Task: estimate the N12 result for TaNb₂Mo₃ (No. 139) (I4/mmm ordered phase, 67% dissimilar pairs) (remark: doubtful: it includes the strain energy of another functional's geometry).
Answer: energy relative to the P4/mmm order 0.587 meV/atom

Task: estimate the HISS result for Sc₄IrCu₃ (No. 139) (I4/mmm ordered phase, 50% dissimilar pairs) (remark: doubtful: it includes the strain energy of another functional's geometry).
Answer: energy relative to the P4/mmm order -4.398 meV/atom

Q: What does HSE06 hybrid DFT give for InGaAs2 (R-3m) (remark: doubtful: it includes the strain energy of another functional's geometry)?
A: The energy relative to the P4/mmm order is -30.53 meV/atom.

Task: estimate the DFT (PBEsol) result for La₂AsN (No. 227).
Answer: energy relative to the P4/mmm order -232.0 meV/atom

Q: What does SG4 give for ScAgZn6 (Cmmm) (Cmmm order) (remark: doubtful: it includes the strain energy of another functional's geometry)?
A: The energy relative to the P4/mmm order is 46.46 meV/atom.

Task: estimate the PET-OMat-S (machine-learned potential) result for Sc₃RhCo₂ (No. 139) (I4/mmm ordered phase, 56% dissimilar pairs).
Answer: energy relative to the P4/mmm order 6.929 meV/atom

Task: estimate the DFT-LDA result for HfZrNb₂Ga₂ (No. 107) (remark: doubtful: it includes the strain energy of another functional's geometry).
Answer: energy relative to the P4/mmm order -0.015 meV/atom

Task: estimate the vdW-DF-C09 result for CdHgSe₂ (No. 227) (remark: doubtful: it includes the strain energy of another functional's geometry).
Answer: energy relative to the P4/mmm order 10.39 meV/atom

Task: estimate the DFT (PBEsol) result for Ti3RuZn2 (I4/mmm) (I4/mmm order with 56% unlike pairs).
Answer: energy relative to the P4/mmm order 28.13 meV/atom

Task: estimate the RPA@r2SCAN result for MoTlOF₂ (No. 123) (Pmmm-type ordering) (remark: doubtful: it includes the strain energy of another functional's geometry).
Answer: energy relative to the P4/mmm order -0.117 meV/atom